r2SCAN+D3(BJ) predicts that Ba4Nb2O9 (P63/m) has a formation enthalpy of -3.2 eV per atom.